Calculated properties

1. OH-terminated α-cristobalite SiO2(101) with 4.9 single Si-OH groups per nm², band of the C-H stretch of CH bonded to two C and Ru (5 modes per cell) at the reacting site before the step O-Ru(C5H5)* + H2O + H2O → O-Ru(OH)* + CpH + H2O (earlier: RuCp2 binds at O-H and loses Cp as CpH), supercell cross-section 1.6 nm²: r2SCAN+rVV10 average length of the bonds undergoing the stretching vibration 1.081 Å, longitudinal Cartesian force constant between the bonded atoms 33.7 eV/Å²